Simulation summary

At the GGA-PBEsol level, the band of the Hf-O stretch of OH bonded to Hf (mixed with the bend of OH bonded to Hf; the 3rd highest in wavenumber of 3 such; 2 modes per cell) at the reacting site before the step Hf-O-H* + TiCl4 → Hf-O-TiCl3* + HCl (earlier: HfCl4 binds at O-H and loses Cl as HCl, then H2O replaces the grafted group's Cl with OH, releasing HCl (three times)) on α-cristobalite SiO2(101) with 4.9 single silanols per nm² (1.6 nm² cell) (remark: such values missed their lab check in r2SCAN+rVV10) shows an intensity-weighted mean harmonic frequency of 532 1/cm.